Computed values

ωB97X-D3(BJ) gives the product adduct in the gas-phase ligand-exchange reaction of PtH2F4 with BH3 to give PtH3F3 and BH2F (singlet state) a B–F distance (bond formed in the reaction) of 1.40 angstrom and a B-F Mayer bond order (bond formed by the reaction) of 0.88.